Calculated properties

Ti<sub>4</sub>Nb<sub>2</sub>Ni<sub>9</sub> in Cm / r2SCAN meta-GGA / density: 7.819 g/cm³ / mean distance to the nearest neighbour: 2.485 Å / lattice constant a: 8.292 Å / lattice constant b: 10.90 Å / lattice constant c: 5.901 Å / β of the conventional cell: 133.8 °
α-MgCl2 in R-3m / DFT-LDA / electron effective mass: 0.37 m_e
RbSnCl<sub>2</sub>I in P-1, (110)-oriented surface, slab thickness = 9.2 Å / DFT (PBEsol) / ionization potential: 6.05 eV
PdAuBi6 in R-3, (11-20) surface, 10.5 Å film / HSE06 hybrid DFT / work function: 4.07 eV